Computed values

A complex of a magnesium monovacancy and an aluminum substitutional on magnesium in cubic MgO (space group Fm-3m, #225) (charge 0, spin 1/2, about Cs symmetry, nucleus: Mg with 6 O at 2.00 to 2.22 Å, 2.22 Å from the atom with the most spin) was studied in r2SCAN on HSE06 geometries (remark: HSE06, which gave the structure, may spread the hole too far; its structure isn't quite that of the measured centre), where its ²⁵Mg quadrupolar coupling constant C_Q equals 3.76 MHz and its Voronoi spin population of the atom equals 0.006 electrons.